Ti(NMe2)4 adsorbed on bare RuAl(110) (adsorbed as the whole molecule, 1.00 per square nanometre) was studied in r²SCAN+rVV10 (remark: this method missed its lab check), where its E_slab+ads − E_slab − E_ads,free equals -2.91 eV.

Within ωB97M-V//PBE0-D3(BJ), gaseous TaBr (remark: spin-orbit coupling is treated only roughly; a ground state's spin is unsure) is found to have an energy of the quintet relative to the triplet of 17.0 kJ/mol and an E(BS singlet) − E(triplet) of 31.6 kJ mol⁻¹.

A C atom (bonded to 3 H and B; one of 3 alike) of gaseous trimethylborane (BMe3) (in the isolated-molecule limit) was studied in RPBE ΔSCF on r²SCAN+rVV10 geometries, where its binding energy Eb of the carbon 1s level with respect to the vacuum level on a scale anchored to one measured peak equals 289.88 eV and its EB(C 1s) − EB(C 1s of C bonded to 4 H in gas-phase CH₄) equals -0.96 eV.

An O atom (bonded to 3 Ga; 2.90 Å from the defect) at an O vacancy (charge +2; the missing O was bonded to 3 Ga; nearest metals Ga at 2.5 Å, Ga at 2.6 Å, Ga at 2.8 Å, Zn at 3.5 Å and Ga at 3.6 Å) in amorphous 1:2:1 indium-gallium-zinc oxide was studied in r²SCAN (remark: not checked against measurements; a learned potential made the glass; includes a lasting rearrangement of the glass; without the cell's charged background, about 0.2 eV higher per unit of positive charge; with the core hole its sign may differ), where its initial-state ΔBE(O 1s) vs. the O mean in the defect-free film equals 0.40 eV and its initial-state O 1s core-level binding energy shift relative to the same atom in the defect-free structure equals -0.23 eV.